DFT (PBEsol) gives tetragonal LaYAl₂O₆ (P4/mmm) a ΔE_mix vs. Pm3̄m LaAlO₃ and Pm3̄m YAlO₃ of 3.898 meV per atom.
DFT (PBEsol) predicts that LaY3Al4O12 (Im-3m) (remark: doubtful: the cell and its end members may not have kept one structure) has a ΔE_mix vs. Pm3̄m LaAlO₃ and Pm3̄m YAlO₃ of 2.803 meV per atom.
DFT (PBEsol) predicts that cubic La₃YAl₄O₁₂ (Im3̄m) (remark: doubtful: it includes the strain energy of another functional's geometry) has a ΔE_mix vs. Pm3̄m LaAlO₃ and Pm3̄m YAlO₃ of 3.286 meV per atom.
WC predicts that trigonal LaY₂Al₃O₉ (P3̄m1) (remark: doubtful: it includes the strain energy of another functional's geometry) has a ΔE_mix vs. Pm3̄m LaAlO₃ and Pm3̄m YAlO₃ of 3.774 meV per atom.